crystal, symmetry, case, theory, remark, defect formation enthalpy ΔH_f [eV]
AlPtSc, Pnma, "neutral Al self-interstitial (Al_{i}), supercell size: 24 atoms, reference: pure elements", r²SCAN, -, 2.03
AsGeRu2Sr, I4mm, "neutral Sr self-interstitial (Sr_{i}), supercell size: 25 atoms, reference: pure elements", HSE, doubtful: it includes the strain energy of another functional's geometry, 4.49
Sr2Zn4GeSi3, P-4m2, "neutral H interstitial, 30-atom cell, from the pure elements", GGA-PBEsol, -, 0.51
CoInS3Ti, P2_1/m, "neutral S self-interstitial (S_{i}), supercell size: 36 atoms, reference: pure elements", optPBE-vdW, doubtful: it includes the strain energy of another functional's geometry, 0.22
Al7CuNiPt3, Amm2, "neutral Al-site vacancy (V_{Al}) (site 2 of 5), supercell size: 24 atoms, reference: pure elements", MS-PBEl, doubtful: it includes the strain energy of another functional's geometry, 2.60
Al3As2In3P4, P3m1, "neutral P-site vacancy (V_{P}) (site 3 of 4), supercell size: 36 atoms, reference: pure elements", SevenNet-l3i5 (machine-learned potential), -, 2.92
Hg2SeTe5Zn4, Cm, "neutral Zn-site vacancy (V_{Zn}) (site 3 of 4), supercell size: 36 atoms, reference: pure elements", LDA, -, 2.02
GeHfTi, P4/nmm, "neutral Ti antisite on the Hf site (Ti_{Hf}), supercell size: 24 atoms, reference: pure elements", LAK, doubtful: it includes the strain energy of another functional's geometry, 0.33
BrOSc, -, "neutral O-site vacancy (V_{O}) in a sheet, supercell size: 24 atoms, reference: pure elements", r²SCAN, -, 6.91
Ga7InS4Se4, Pm, "neutral S-site vacancy (V_{S}) (site 2 of 4), supercell size: 32 atoms, reference: pure elements", PET-OMat-S (machine-learned potential), doubtful: it includes the strain energy of another functional's geometry, 2.62
Ag3LaZn2, P6/mmm, "neutral La antisite on the Ag site (La_{Ag}), supercell size: 36 atoms, reference: pure elements", r2SCAN+SOC, doubtful: it includes the strain energy of another functional's geometry, 0.82
Cu3Ta, P4/mmm, "neutral Cu-site vacancy (V_{Cu}) (13-fold site), 32-atom cell, Cu-rich growth conditions", rMS-RPBEl, doubtful: it includes the strain energy of another functional's geometry, 1.42
Al4NP3, Amm2, "neutral Al-site vacancy (V_{Al}) (next to 4 P), supercell size: 32 atoms, reference: pure elements", GGA-PBEsol, -, 3.45
Ca2AgIn5, I4/mmm, "neutral H interstitial, 32-atom cell, from the pure elements", r2SCAN+D3(BJ)-ATM, doubtful: a reported test of magnetic order or of stability may not show what is said of it, 0.12
Ta2MoVS8, Pmm2, "neutral H interstitial, 24-atom cell, from the pure elements", LDA, doubtful: it includes the strain energy of another functional's geometry, -0.70
Nb3W5, Im-3m, "neutral W-on-Nb antisite, 32-atom cell, W-rich", r²SCAN, -, -0.22
AgBiSr2, Fm-3m, "neutral Sr-site vacancy (V_{Sr}), supercell size: 32 atoms, reference: pure elements", HSE, doubtful: it includes the strain energy of another functional's geometry, 1.91
Hf6TiN7, R-3, "neutral H interstitial, 28-atom cell, from the pure elements", PET-OMAD-S (machine-learned potential), -, 1.47
NbRu2Ta2W, Cmmm, "neutral Ta-site vacancy (V_{Ta}), supercell size: 24 atoms, reference: pure elements", HSE, doubtful: it includes the strain energy of another functional's geometry, 2.91
Cd7HgS7Se, Cm, "neutral Cd-site vacancy (V_{Cd}) (site 2 of 5), supercell size: 32 atoms, reference: pure elements", GGA-PBEsol, doubtful, 3.85
BMg2Pt6, Fm-3m, "neutral B-site vacancy (V_{B}), supercell size: 36 atoms, reference: pure elements", HSE, doubtful: it includes the strain energy of another functional's geometry, 2.35
Y6PdBi2, P31m, "neutral Bi interstitial, 27-atom cell, from the pure elements", r2SCAN+rVV10+SOC, doubtful: it includes the strain energy of another functional's geometry, -0.28
ScIn7N8, C2/m, "neutral N vacancy (site 1 of 4), 32-atom cell, from the pure elements", HSE, doubtful: it includes the strain energy of another functional's geometry, 2.34
AgCuIn2Se2Te2, C2, "neutral In antisite on the Te site (In_{Te}), supercell size: 32 atoms, reference: pure elements", GGA-PBEsol, -, 1.41
CHf3N4Zr2, R3m, "neutral Hf-site vacancy (V_{Hf}) (site 2 of 3), supercell size: 30 atoms, reference: pure elements", MS0, doubtful: it includes the strain energy of another functional's geometry, 4.63
C2Ge3, Imm2, "neutral C-site vacancy (V_{C}) (site 2 of 2), 30-atom cell, Ge-rich growth conditions", HSE, doubtful: it includes the strain energy of another functional's geometry, 3.29
MoN3NbZr, P-3m1, "neutral Mo antisite on the Nb site (Mo_{Nb}), supercell size: 48 atoms, reference: pure elements", r2SCAN+SOC, doubtful: it includes the strain energy of another functional's geometry, 1.88
SnGe5Se3Te3, Cm, "neutral Ge vacancy (site 1 of 5), 36-atom cell, from the pure elements", LDA, -, 0.49
C2NbTa, P-6m2, "neutral C self-interstitial (C_{i}), supercell size: 32 atoms, reference: pure elements", HSE, doubtful: it includes the strain energy of another functional's geometry, 3.09
MoRh7, Fm-3m, "neutral Rh antisite on the Mo site (Rh_{Mo}), 32-atom cell, Mo-rich growth conditions", MACE-MPA-0 (machine-learned potential), -, 0.62
C5HfTi4, C2/m, "neutral Ti-site vacancy (V_{Ti}) (site 1 of 2), supercell size: 30 atoms, reference: pure elements", r²SCAN, -, 9.35
As4Cu3La2Pd, P-4m2, "neutral Cu antisite on the La site (Cu_{La}), supercell size: 30 atoms, reference: pure elements", SevenNet-0 (machine-learned potential), -, 4.23